Simulation summary

crystal & space group & case & method & Voronoi spin population of the atom [electrons] & site-projected net spin of s character (PAW sphere) [electrons] & integrated p spin density inside the atomic PAW sphere [electrons] & d-orbital spin population in the atom's PAW sphere [electrons] \\
\hline
diamond cubic Si & Fd-3m & As on Si's site next to Pt on Si's site, charge 0, spin 1/2, about Cs symmetry, nucleus: Pt with 3 Si at 2.31 to 2.33 Å and 1 As at 2.43 Å, part of the defect and with the most spin & HSE06 hybrid DFT & 0.242 & -0.001 & 0.028 & 0.074 \\